clean W(110), surface W atom (bonded to 10 W, and to O and Si of the adsorbate; 0.1 Å above the adsorbate-free surface's top heavy atom) beside intact adsorbed Si(OEt)4, surface coverage 0.88 nm⁻² by RPBE ΔSCF on r2SCAN+rVV10 geometries (remark: its lab check passed, but had no case like this; partly dissociated, with a bond stretched by over 18%; at best metastable, as a reacted form is lower) => binding energy of the W 4f7/2 photoemission line (zero at the Fermi level, calibrated using one measured line) 31.27 eV, XPS chemical shift of W 4f7/2 from the substrate component -0.13 eV
m-HfO2(010) between W(110) electrodes, W atom (bonded to 1 O at 2.17 Å and 10 W at 2.71 to 3.22 Å; bonded to the added O; 2.2 Å into the electrode from the electrode's outer plane) at interstitial O (2.5 Å into the electrode from the electrode's outer plane) in a stack by LAK ΔSCF on r2SCAN geometries (remark: atoms' shifts narrowly missed their lab check; one small model of the interface) => W 4f7/2 CEBE (zero at EF, scale calibrated to one measured line) 31.48 eV, W 4f binding energy shift with respect to the average peak position within the electrode without the defect 0.40 eV
clean Rh(111), W atom (in F4W; bonded to 4 F, and to Rh of the surface) of the adsorbed product of the step WF5* → WF4* + F* (earlier: WF6 dissociates at its bond to F), surface coverage 1.01 nm⁻² by RPBE ΔSCF on r2SCAN+rVV10 geometries (remark: its lab check passed, but had no case like this; its calibration, in a metal, may not carry over; the product may have lower forms; less sure for a transition metal in a compound) => binding energy of the W 4f7/2 photoemission line (zero at the Fermi level, calibrated using one measured line) 33.97 eV
amorphous HfO2 with 6.7 OH per nm², W atom (in Cl5W; bonded to 5 Cl, and to O of the surface) of reacted WCl6 (split into Cl5W (on Hf and O) and Cl (on Hf)), coverage 0.84 per nm² by PBEsol ΔSCF on r2SCAN+rVV10 geometries (remark: its lab check passed, but had no case like this; one small patch, and a learned potential made the glass; its calibration, in a metal, may not carry over; other products may be lower; less sure, as electrons probably drifted into a level that the hole pulls down; functionals disagree widely; less sure for a transition metal in a compound) => W 4f7/2 core-level binding energy (CLBE, from the surface's pre-adsorption vacuum level, aligned to one measured peak) 40.18 eV